First-principles data

DFT-PBEsol gives Al5N2P3 [Imm2] a volume of 16 Å³/atom. DD-RSH-CAM gives GaAgSO5 [C2/c] (using the AgInSO5 cell parameters) a calculated band gap of 5.1 eV. PBEsol+U predicts that Tl2RbGd3S6 [C2/m] has a largest spin moment on one atom of 6.868 μB. DFT (LDA) gives ZnRbSb [P6_3/mmc] a volume of 31 Å³/atom. DFT-r2SCAN predicts that RuOsCaO6 [P312] (remark: doubtful) has a volume of 13 Å³/atom. DFT-PBEsol predicts that W2GaAlLu2O12 [P-3] has a shear modulus (Hill average) of 69.34 GPa, a Young's modulus (Hill average) of 167.4 GPa, an elastic constant C11 of 235.1 GPa, an elastic constant C12 of 74.36 GPa and an elastic constant C13 of 33.61 GPa. MS2 gives WAs2 [C2/m] (uniaxial strain ∥ [010]: +1%) a density of states within about 0.2 eV of the Fermi level of 0.386 states/eV per atom. DFT-PBEsol gives In2Ge2O7 [C2/m] (at 12 GPa) a lowest optical phonon at the zone centre (negative if imaginary) of -116.6 cm⁻¹, a mean electronic relative permittivity of 3.903 and a long-wavelength refractive index (mean over directions) of 1.976. DFT-PBEsol predicts that Al2Ni3Co [P2/m] has a lowest optical phonon at the zone centre (negative if imaginary) of 104.1 cm⁻¹. DFT (LDA) gives zinc-blende CdTe [F-43m] (+4.5% shear strain between [001] and [110]) an energy relative to the unstrained cell of 4.361 meV/atom and a shear stress of 0.951 GPa. DFT-HSE06 predicts that ZnFeLa2O6 [R-3] has a volume of 12 Å³/atom. HSE06+BSE predicts that K2CsI3 [P-3m1] has a refractive index at 589 nm with excitons of 1.919.